Calculated properties

r²SCAN gives AgPtPd2O6 in Cmmm a theoretical bandgap energy of 0.00 eV. SCAN0 predicts that Cu3VS2Se2 in Cmm2 has a theoretical bandgap energy of 2.68 eV. HSE predicts that Rb2CuTaS4 in Fddd has a theoretical bandgap energy of 3.41 eV. LDA predicts that CoSeS in P3m1 has a theoretical bandgap energy of 0.00 eV. HSE predicts that NiPt5 in Pm (remark: doubtful) has a theoretical bandgap energy of 0.00 eV. HISS predicts that a (100)-oriented film of La2NBi (≈7 Å thick, La → In substitution at the outermost La sites) has a theoretical bandgap energy of 0.00 eV. HISS gives Hf3Se in Cmcm a theoretical bandgap energy of 0.00 eV. HSE gives the NbZr3N3(001) surface in Cmcm (film 9.2 angstroms in thickness) a theoretical bandgap energy of 0.00 eV. HSE12s gives the SnNi2Sb(11-20) surface in P-6m2 (film 7.8 angstroms in thickness) a theoretical bandgap energy of 0.00 eV. HSEsol predicts that AuCo4Ru4 in I4/mmm has a theoretical bandgap energy of 0.00 eV. HSE predicts that TaFr2Cl6 in Fm-3m has a theoretical bandgap energy of 0.00 eV. GGA-PBEsol predicts that the SnCuAg(110) surface in F-43m (film 8.6 angstroms in thickness) has a theoretical bandgap energy of 0.00 eV. HSE predicts that ordered Cd0.5Zn0.5O in Pna21 has a theoretical bandgap energy of 1.61 eV. HSE predicts that K2Sb2STeSe2 in P1 has a theoretical bandgap energy of 1.72 eV. OFR2 predicts that InAlRu2LaB in P4mm has a theoretical bandgap energy of 0.00 eV. HSE gives the orthorhombic TlO4Cl(001) surface (film 11.2 angstroms in thickness) a theoretical bandgap energy of 6.29 eV.